Calculated properties

[HSE06 hybrid DFT] orthorhombic BiCaPd(100) surface (Pnma), t_film = 3.7 Å (remark: doubtful): WF = 3.4 eV
[r2SCAN meta-GGA] tetragonal AgLaPdSn₂ (P4/nmm): unit-cell edge length a = 4.598 Å, c-axis lattice parameter = 11.14 Å